{"compound": "LaNPdSi", "space_group": "P4/nmm", "method": "DFT-r2SCAN", "permittivity at 633 nm (ε1)": 2.8, "permittivity at 633 nm (ε2)": 6.2}
{"compound": "RhIrO4", "space_group": "Cmmm", "method": "DFT-r2SCAN", "permittivity at 633 nm (ε1)": 3.0, "permittivity at 633 nm (ε2)": 4.9}
{"compound": "As3BiLa2Ni4", "space_group": "P-4m2", "method": "DFT-r2SCAN", "permittivity at 633 nm (ε1)": 4.2, "permittivity at 633 nm (ε2)": 15}
{"compound": "Ba4CrNb3O12", "space_group": "Im-3m", "method": "r2SCAN+U", "permittivity at 633 nm (ε1)": 2.9, "permittivity at 633 nm (ε2)": 0.27}
{"compound": "CaSn", "space_group": "Cmcm", "method": "DFT-r2SCAN", "permittivity at 633 nm (ε1)": 17, "permittivity at 633 nm (ε2)": 15}
{"compound": "CGe3Tb5", "space_group": "P6_3/mcm", "method": "DFT-r2SCAN", "permittivity at 633 nm (ε1)": 7.1, "permittivity at 633 nm (ε2)": 13}
{"compound": "Rh7Sc4Sn6", "space_group": "Im-3m", "method": "DFT-r2SCAN", "permittivity at 633 nm (ε1)": 3.3, "permittivity at 633 nm (ε2)": 25}
{"compound": "Ba2Ga3Ni4Si", "space_group": "P-4m2", "method": "DFT-r2SCAN", "permittivity at 633 nm (ε1)": -7.0, "permittivity at 633 nm (ε2)": 12}
{"compound": "In5Pd6Zr", "space_group": "Immm", "method": "DFT-r2SCAN", "permittivity at 633 nm (ε1)": -6.0, "permittivity at 633 nm (ε2)": 17}
{"compound": "CaLa3O4Se3", "space_group": "Amm2", "method": "DFT-r2SCAN", "permittivity at 633 nm (ε1)": -1.7, "permittivity at 633 nm (ε2)": 1.5}
{"compound": "Pt2Tm", "space_group": "Fd-3m", "method": "DFT-r2SCAN", "permittivity at 633 nm (ε1)": 16, "permittivity at 633 nm (ε2)": 18}
{"compound": "MnRhGa", "space_group": "P63/mmc", "method": "DFT-r2SCAN", "permittivity at 633 nm (ε1)": -4.4, "permittivity at 633 nm (ε2)": 16}
{"compound": "GaPd6Ta", "space_group": "P4/mmm", "method": "DFT-r2SCAN", "permittivity at 633 nm (ε1)": 5.1, "permittivity at 633 nm (ε2)": 35}
{"compound": "NbRu2Si", "space_group": "P4/mmm", "method": "DFT-r2SCAN", "permittivity at 633 nm (ε1)": 11, "permittivity at 633 nm (ε2)": 24}
{"compound": "Au3Ba3Zn2", "space_group": "Cmcm", "method": "DFT-r2SCAN", "permittivity at 633 nm (ε1)": -8.3, "permittivity at 633 nm (ε2)": 12}
{"compound": "Os2Si2Y", "space_group": "I4/mmm", "method": "DFT-r2SCAN", "permittivity at 633 nm (ε1)": 0.58, "permittivity at 633 nm (ε2)": 8.6}
{"compound": "Au3GaIn2", "space_group": "Cmcm", "method": "DFT-r2SCAN", "permittivity at 633 nm (ε1)": -21, "permittivity at 633 nm (ε2)": 24}
{"compound": "Li4Tl3Pb", "space_group": "I4/mmm", "method": "DFT-r2SCAN", "permittivity at 633 nm (ε1)": -25, "permittivity at 633 nm (ε2)": 4.5}
{"compound": "CaNi2Sn2", "space_group": "I4/mmm", "method": "DFT-r2SCAN", "permittivity at 633 nm (ε1)": 0.52, "permittivity at 633 nm (ε2)": 8.6}
{"compound": "NdRh3Si2", "space_group": "Imma", "method": "DFT-r2SCAN", "permittivity at 633 nm (ε1)": 2.4, "permittivity at 633 nm (ε2)": 24}
{"compound": "Pt5W", "space_group": "P-62m", "method": "DFT-r2SCAN", "permittivity at 633 nm (ε1)": -0.05, "permittivity at 633 nm (ε2)": 34}
{"compound": "AuIn4Pd5", "space_group": "P4/mmm", "method": "DFT-r2SCAN", "permittivity at 633 nm (ε1)": -7.7, "permittivity at 633 nm (ε2)": 8.2}
{"compound": "Sc2Pt2In", "space_group": "P4/mbm", "method": "DFT-r2SCAN", "permittivity at 633 nm (ε1)": -7.9, "permittivity at 633 nm (ε2)": 15}
{"compound": "Ag5CuGa4", "space_group": "C2/m", "method": "DFT-r2SCAN", "permittivity at 633 nm (ε1)": -22, "permittivity at 633 nm (ε2)": 23}
{"compound": "Rh2PtGe4", "space_group": "C2/m", "method": "DFT-r2SCAN", "permittivity at 633 nm (ε1)": 4.9, "permittivity at 633 nm (ε2)": 21}
{"compound": "IrLaPt", "space_group": "P-6m2", "method": "DFT-r2SCAN", "permittivity at 633 nm (ε1)": 9.0, "permittivity at 633 nm (ε2)": 34}
{"compound": "As2BHf6", "space_group": "P-62m", "method": "DFT-r2SCAN", "permittivity at 633 nm (ε1)": 3.2, "permittivity at 633 nm (ε2)": 29}
{"compound": "Cu4MgPt", "space_group": "F-43m", "method": "DFT-r2SCAN", "permittivity at 633 nm (ε1)": -7.3, "permittivity at 633 nm (ε2)": 23}
{"compound": "CaAu4In5", "space_group": "C2/m", "method": "DFT-r2SCAN", "permittivity at 633 nm (ε1)": -20, "permittivity at 633 nm (ε2)": 23}
{"compound": "Rh2IrPt", "space_group": "R-3m", "method": "DFT-r2SCAN", "permittivity at 633 nm (ε1)": -32, "permittivity at 633 nm (ε2)": 32}
{"compound": "PbPtRb", "space_group": "C2/m", "method": "DFT-r2SCAN", "permittivity at 633 nm (ε1)": -0.30, "permittivity at 633 nm (ε2)": 6.4}
{"compound": "Sr2Pt3Zn", "space_group": "P63/mmc", "method": "DFT-r2SCAN", "permittivity at 633 nm (ε1)": -0.19, "permittivity at 633 nm (ε2)": 18}